| Compound | Space group | Case | Method | Remark | Separation of the titanium–oxygen neighbours most extended by the load at 17.5% applied tensile strain [Å] | Separation of the titanium–oxygen neighbours most extended by the load at 20% applied tensile strain [Å] | Separation of the titanium–oxygen neighbours most extended by the load at 22.5% applied tensile strain [Å] | Separation of the titanium–oxygen neighbours most extended by the load at 25% applied tensile strain [Å] | Separation of the titanium–oxygen neighbours most extended by the load at 27.5% applied tensile strain [Å] | Separation of the titanium–oxygen neighbours most extended by the load at 30% applied tensile strain [Å] |
|---|---|---|---|---|---|---|---|---|---|---|
| titanium(IV) oxide | P4_2/mnm | rutile-type structure, in tension along [100], other stresses relaxed | r2SCAN meta-GGA | past the first instability in r2SCAN | 2.157 | 2.196 | 2.236 | 2.281 | 2.325 | 2.372 |